Computed values

compound	case	functional	remark	ionization potential [eV]
BiInSe₃	2D slab	PBE+D4	doubtful	6.11
CrBr₃ (chromium tribromide)	2D slab, both in-plane lattice constants changed by +0.5%	HSE	-	7.59
ordered InSe₀.₅S₀.₅	2D slab	HSE06@PBE	doubtful	6.72
VSe₂ (vanadium diselenide)	2D slab, lattice parameters set to MoSe₂ values	HSE	-	6.18
Hf₂S₅SeSn	2D slab	GGA-PBE	-	6.28
ordered Bi₂S₀.₅Se₁.₅Te	2D slab	PBE0@PBE	-	6.35
HfS₃SeSn	2D slab, +2% uniaxial strain along the shortest lattice vector	GGA-PBEsol	-	6.26
ordered SnS₁.₅Se₀.₅	2D slab	GGA-PBEsol	doubtful	6.23
ordered W₀.₅Mo₀.₅O₃	2D slab	GGA-PBEsol	doubtful	8.73
Bi2As4Se6Te3	sheet	r²SCAN	-	5.76
BiSbSnTe₄	2D slab, +1% in-plane uniaxial strain perpendicular to the shortest lattice vector	LDA	-	5.34
SnS (tin monosulfide)	2D slab, both in-plane lattice constants changed by +3%	LDA	-	4.87